Calculated properties

ωB97M-V//r2SCAN+rVV10 predicts that the reaction MoOCl4 → MoOCl2* + Cl* + Cl* (in which further bonds part too, opening one of the surface's Si-O bonds) on amorphous SiO2 after drying, with exposed, strained Si and a free OH coverage of 1.4 per nm² (surface cell area 1.45 nm²) (remark: r2SCAN+rVV10 missed its lab check on barriers; a lower path may exist; one patch of a glass that a learned potential made; the slab has a lower form) has a barrier height measured from the adsorbed state of 0.04 eV and a ΔE‡ relative to the separated reactants of -0.84 eV.